First-principles data

Fe₃Ir intermetallic, (100) film, ~8 Å slab cut parallel to the {0001} planes of the hexagonal parent structure by PBEsol (remark: doubtful) → density of states within about 0.2 eV of the Fermi level 1.141 states/eV per atom, spin polarisation near the Fermi level -19.19 %, largest spin moment on one atom 2.280 μB
ZrFeSb (space group P63mc) by HSE06 → density of states within about 0.2 eV of the Fermi level 0.323 states/eV per atom, spin polarisation near the Fermi level -39.32 %, largest spin moment on one atom 2.522 μB
BaPtIn₂ intermetallic (space group Cmcm) by r²SCAN → density of states within about 0.2 eV of the Fermi level 0.441 states/eV per atom
CaAg₂In intermetallic (space group P6₃/mmc) by r²SCAN → density of states within about 0.2 eV of the Fermi level 0.403 states/eV per atom
TaNbMoCr intermetallic (space group F-43m), (110) slab, film 6.6 angstroms in thickness by PBEsol → density of states within about 0.2 eV of the Fermi level 1.217 states/eV per atom, spin polarisation near the Fermi level 2.78 %, largest spin moment on one atom 1.518 μB
Mg4La2PtAg (space group Amm2), (110) surface, 9.7 Å film by HSEsol → density of states within about 0.2 eV of the Fermi level 0.593 states/eV per atom
SrCaGa2 (space group Amm2) by HSE12 → density of states within about 0.2 eV of the Fermi level 0.347 states/eV per atom, mean Fermi velocity 6.861 10⁵ m/s
TaTcIrAl intermetallic (space group F-43m), (110) slab, film 8.7 angstroms in thickness by HSE12s → density of states within about 0.2 eV of the Fermi level 0.383 states/eV per atom